Calculated properties

ZrSnO4 (Cmmm), at 2 GPa / DFT (r2SCAN) (remark: without LO-TO splitting) / top optical phonon: 776 cm-1
Rb<sub>5</sub>HBr<sub>3</sub>F (#8), on the lattice of Cs5HBr3F / DFT (r2SCAN) (remark: without LO-TO splitting) / top optical phonon: 489 cm-1
CaMgTl<sub>2</sub>Cl<sub>6</sub> (#148) / hybrid DFT (HSE06) (remark: without LO-TO splitting) / top optical phonon: 269 cm-1
BaOsAsO<sub>6</sub> (#149) / DFT (PBEsol) (remark: not the ground state; doubtful; without LO-TO splitting) / top optical phonon: 701 cm-1
ScRh<sub>3</sub>B<sub>2</sub> (#191), +4.5% shear strain between [0001] and [1-100] / DFT (r2SCAN) (remark: without LO-TO splitting) / top optical phonon: 659 cm-1
Cu3Au-type CrPt<sub>3</sub> / PET-OMat-S (machine-learned potential) (remark: without LO-TO splitting) / top optical phonon: 198 cm-1
SnCl2 (C2/m) / r2SCAN+rVV10 (remark: without LO-TO splitting) / top optical phonon: 242 cm-1
V2AuC (R-3m) / DFT (PBEsol) (remark: without LO-TO splitting) / top optical phonon: 731 cm-1